{"compound": "GaZr5HfSb2", "space_group": "Amm2, No. 38", "method": "r²SCAN", "a [Å]": 3.926, "b lattice parameter [Å]": 13.19, "lattice parameter c [Å]": 7.603, "crystal density [g/cm³]": 7.997, "average nearest-neighbour interatomic distance [Å]": 2.862, "mean Ga–neighbor distance (6 nearest neighbors) [Å]": 2.700}
{"compound": "Sc3CoAu2", "space_group": "P4/mmm", "system": "Zn substituting for Au, 12.5% Zn", "method": "PBEsol+DMFT", "largest long-lived d-shell local moment in the paramagnetic state [μ_B]": 0.347, "largest instantaneous d-shell magnetic moment [μ_B]": 1.471}
{"compound": "AuPd3Fe", "space_group": "C2/c, No. 15", "system": "neutral missing Fe atom (v_Fe), 30-atom cell, from the pure elements", "method": "PET-OMat-S (machine-learned potential)", "formation energy E_f [eV]": 1.23}
{"compound": "NbTe2Se", "space_group": "Pm, No. 6", "method": "SevenNet-0 (machine-learned potential)", "remark": "doubtful: it includes the strain energy of another functional's geometry", "formation energy per atom [eV/atom]": -0.45}
{"compound": "Bi2Pt2HfMg", "space_group": "Fdd2, No. 43", "system": "Nb incorporated on the Hf sublattice (Nb_Hf), 1 in 4", "method": "SOGGA", "remark": "doubtful: it includes the strain energy of another functional's geometry", "energy of substitution [eV]": 1.67}
{"compound": "Cu3GeO4", "system": "(010)-oriented slab, about 11 Å thick (on the ordered crystal's own axes)", "method": "GGA-PBEsol", "spin polarisation of the electronic states near the Fermi level [%]": -57.75, "largest local magnetic moment (spin contribution) [μ_B]": 0.321}
{"compound": "Sn3Pt2", "space_group": "P6_3/mmc, No. 194", "system": "vanadium incorporated on the Sn sublattice (6-fold site), 5.56% V", "method": "r²SCAN", "a [Å]": 4.357, "lattice parameter c [Å]": 13.01, "average distance from the dopant site to its 6 nearest neighbors [Å]": 2.886, "change in cell volume per atom [%]": -0.969}
{"compound": "CuTi2", "space_group": "Fmmm, No. 69", "method": "r2SCAN-L", "near-Fermi-level density of states (DOS, window half-width ≈ 0.4 eV) [states/eV per atom]": 0.752}
{"compound": "TaHf3Se8", "space_group": "P2/m, No. 10", "method": "rev-vdW-DF2", "near-Fermi-level density of states (DOS, window half-width ≈ 0.4 eV) [states/eV per atom]": 0.281}
{"compound": "SrRh2Zn", "system": "(11-20) film, about 11 Å thick (on the ordered crystal's own axes), with Co for the outermost Rh", "method": "HSE", "calculated bandgap [eV]": 0.00}
{"compound": "YZn3", "system": "(001) film, about 10 Å thick, with Hg for the outermost Zn", "method": "TM", "calculated bandgap [eV]": 0.00}
{"compound": "Fe2ErSi2", "space_group": "I4/mmm, No. 139", "system": "(100) slab, 3.9 Å film", "method": "GGA-PBEsol", "work function [eV]": 4.24}
{"compound": "AlZr6As2", "space_group": "P-62m, No. 189", "method": "PET-OMat-S (machine-learned potential)", "single-crystal elastic constant C44 [GPa]": 63.11, "νH": 0.303, "polycrystalline longitudinal sound velocity [km/s]": 5.276, "aggregate shear-wave velocity VS [km/s]": 2.807, "Debye characteristic temperature from elastic data [K]": 341.4}
{"compound": "Hf2CN", "space_group": "P4/nmm, No. 129", "system": "(100) slab, 6.4 Å film", "method": "r²SCAN", "γ_surf [J/m^2]": 3.50}
{"compound": "Cs2SeF2Cl4", "space_group": "I4/mmm, No. 139", "system": "S incorporated on the Cl sublattice (S_Cl), 1 in 16", "method": "GGA-PBEsol", "M_tot per cell [μ_B]": 1, "largest local magnetic moment (spin contribution) [μ_B]": 0.523}
{"compound": "CoTi", "space_group": "Pm-3m, No. 221", "system": "vanadium incorporated on the Co sublattice, 1 in 16", "method": "GGA-PBEsol", "near-Fermi-level density of states (DOS, window half-width ≈ 0.4 eV) [states/eV per atom]": 1.077, "spin polarisation of the electronic states near the Fermi level [%]": 12.73, "largest local magnetic moment (spin contribution) [μ_B]": 0.815}